Simulation summary

r2SCAN+rVV10 predicts that trigonal SrMg2Sb2(0001) covered by rhombohedral CrI3(0001) has an interface separation energy of 0.357 J/m², a minimum interfacial distance of 2.91 Å and a dipole potential step across the interface of 1.03 eV.
r2SCAN+rVV10 gives orthorhombic Co2Si(001) covered by tetragonal ZrS(001), coincidence cell 2 an interface separation energy of 2.17 J/m², a minimum interfacial distance of 2.28 Å and a contact potential Vc of -1.48 eV.
r2SCAN+rVV10 predicts that cuprite Cu2O(110) covered by monoclinic SrBi2O4(100) has an interface separation energy of 0.948 J/m², a minimum interfacial distance of 1.89 Å and a dipole potential step across the interface of -1.66 eV.
r2SCAN+rVV10 predicts that hexagonal MgTe(10-10) covered by tetragonal CaMoO4(112) has an interface separation energy of 0.843 J/m², a minimum interfacial distance of 1.95 Å and a dipole potential step across the interface of -1.10 eV.
r2SCAN+rVV10 predicts that tetragonal CuGaS2(110) covered by orthorhombic Sc2S3(001) has an interface separation energy of 1.23 J/m², a minimum interfacial distance of 2.29 Å and a dipole potential step across the interface of -0.647 eV.
r2SCAN+rVV10 gives cubic GaAs(110) covered by hexagonal LaCu2(10-11) (remark: this method failed a lab check: work of separation) an interface separation energy of 1.79 J/m².
r2SCAN+rVV10 gives P21/m TaSe3(10-1) on P42/nmc HfO2(101) (remark: this method failed a lab check: work of separation) an interface separation energy of 0.322 J/m².
r2SCAN+rVV10 predicts that Pn-3m SiC2N4(110) on Pnma Sb2S3(100) has an interface separation energy of 0.354 J/m², a minimum interfacial distance of 2.10 Å and a dipole potential step across the interface of 0.0229 eV.
r2SCAN+rVV10 gives orthorhombic MgB7(010) covered by fcc Au(110), coincidence cell 2 (remark: this method failed a lab check: work of separation) an interface separation energy of 3.02 J/m².
r2SCAN+rVV10 predicts that trigonal La2O2S(01-11) covered by orthorhombic FeP2(101) has an interface separation energy of 1.02 J/m², a minimum interfacial distance of 1.67 Å and a dipole potential step across the interface of 1.70 eV.
r2SCAN+rVV10 gives Pnma Co2Si(101) on P63/m Si3N4(10-10) (remark: this method failed a lab check: work of separation) an interface separation energy of 2.89 J/m².
r2SCAN+rVV10 predicts that rhombohedral RbDyO2(10-14) covered by L10 MnPt(110) (remark: this method failed a lab check: work of separation) has an interface separation energy of 1.57 J/m².
r2SCAN+rVV10 gives orthorhombic K2PtS2(011) covered by cubic ZnSe(110), coincidence cell 2 an interface separation energy of 0.308 J/m², a minimum interfacial distance of 2.38 Å and a dipole potential step across the interface of 1.27 eV.
r2SCAN+rVV10 predicts that hexagonal WSe2(0001) covered by rocksaline MgMoN2(0001) has an interface separation energy of 0.797 J/m², a minimum interfacial distance of 2.76 Å and a dipole potential step across the interface of -0.810 eV.
r2SCAN+rVV10 predicts that tetragonal CuAlSe2(101) covered by monoclinic CuAl(11-2) (remark: this method failed a lab check: work of separation) has an interface separation energy of 1.29 J/m².
r2SCAN+rVV10 predicts that cubic ZrO2(110) covered by δ-Ni2Si(001), coincidence cell 2 (remark: this method failed a lab check: work of separation) has an interface separation energy of 1.60 J/m².
r2SCAN+rVV10 gives monoclinic HgCdO2(100) covered by tetragonal MnF2(110) an interface separation energy of 0.614 J/m², a minimum interfacial distance of 2.08 Å and a dipole potential step across the interface of 0.315 eV.
r2SCAN+rVV10 predicts that cubic CaO(100) covered by cubic ScPt(110) (remark: this method failed a lab check: work of separation) has an interface separation energy of 0.961 J/m².
r2SCAN+rVV10 predicts that Fm-3m Pd(100) on I4mm BaSrTi2O6(110) [perovskite (100)] (remark: this method failed a lab check: work of separation) has an interface separation energy of 1.93 J/m².
r2SCAN+rVV10 predicts that rhombohedral B6As(01-12) covered by fcc Pd(110) (remark: this method failed a lab check: work of separation) has an interface separation energy of 3.25 J/m².
r2SCAN+rVV10 predicts that palmierite-type Ba3V2O8(01-12) covered by orthorhombic PbZrO3(100) has an interface separation energy of 0.869 J/m², a minimum interfacial distance of 2.16 Å and a dipole potential step across the interface of 0.0245 eV.
r2SCAN+rVV10 predicts that α-Zn2SiO4(11-20) covered by hexagonal Mg(0001) (remark: this method failed a lab check: work of separation) has an interface separation energy of 1.82 J/m².
r2SCAN+rVV10 predicts that cuprite Cu2O(111) covered by orthorhombic InS(101) has an interface separation energy of 1.28 J/m², a minimum interfacial distance of 2.17 Å and a dipole potential step across the interface of -0.225 eV.
r2SCAN+rVV10 predicts that fcc Pd(100) covered by tetragonal Y2BiO2(001) has an interface separation energy of 3.65 J/m², a minimum interfacial distance of 3.04 Å and a contact potential Vc of -1.22 eV.